Computed values

formula	space group	theory	colour CIELAB (L*)	colour CIELAB (a*)	colour CIELAB (b*)	colour CIELAB (C*)
NbCr2Ni9	#123	r2SCAN	84	0.00	0.00	0.00
Ta5GaP2	#140	r2SCAN	79	-1	5	5
W2Ru5GaB2	#127	r2SCAN	78	1	1	1
Sc6CuAs2	#189	r2SCAN	70	3	8	9
YPt2Ag	#139	r2SCAN	81	-1	4	4
V3Cr2Pd	#123	r2SCAN	79	0.00	-3	3
CaAu2GaAl	I-4m2	r2SCAN	86	-4	6	7
Ta2Pd9Cu	P4/mmm	r2SCAN	83	0.00	2	2
BaAg4Si2	#65	r2SCAN	77	-2	5	6
La4GaSiN	#63	r2SCAN	73	-1	2	2
Ta3Cr8Al	#156	r2SCAN	82	-1	-1	1
Sr2PdAu4Ga3	#115	r2SCAN	84	0.00	3	3
Y2Ru5AlSi2	#127	r2SCAN	71	0.00	-4	4
La6Au5Zn	#71	r2SCAN	84	-9	12	15
Fe9Co7	Pm-3m	r2SCAN	77	2	0.00	2
Mg2Zr2Pd3	R3m	r2SCAN	76	-3	8	9
Pd2CuZn3Al3	#189	r2SCAN	84	1	1	2
La2Zn4Ga3Sn	#115	r2SCAN	81	1	1	1
Mg2Ir2In	#127	r2SCAN	79	4	10	11
Nb2Ni9Au	#123	r2SCAN	84	1	-1	2
Ca2Zn6Sn3	#189	r2SCAN	81	-3	-6	7
Ag3Au2Zn9	C2/m	r2SCAN	87	2	0.00	2
Y5Pd4Ge6	#71	r2SCAN	74	0.00	0.00	0.00
Lu2Pd2In	#127	r2SCAN	77	0.00	3	3